Computed values

According to binary-encounter-Bethe (BEB) theory on G0W0 levels//ωB97X-D3(BJ), gaseous SiH2BrI (name: bromoiodosilane) (remark: not checked against measurements) has a total electron-impact ionization cross section at 12 eV of 0.913 Å², a total electron-impact ionization cross section at 15 eV of 3.26 Å², a total electron-impact ionization cross section at 20 eV of 6.85 Å², a total electron-impact ionization cross section at 30 eV of 11.1 Å², a total electron-impact ionization cross section at 50 eV of 13.6 Å² and a total electron-impact ionization cross section at 70 eV of 13.5 Å². According to binary-encounter-Bethe (BEB) theory on G0W0 levels//ωB97X-D3(BJ), gaseous GeCl3I (name: trichloroiodogermane) (remark: not checked against measurements) has a total electron-impact ionization cross section at 12 eV of 0.468 Å², a total electron-impact ionization cross section at 15 eV of 3.03 Å², a total electron-impact ionization cross section at 20 eV of 7.71 Å², a total electron-impact ionization cross section at 30 eV of 13.6 Å², a total electron-impact ionization cross section at 50 eV of 17.7 Å² and a total electron-impact ionization cross section at 70 eV of 18.0 Å².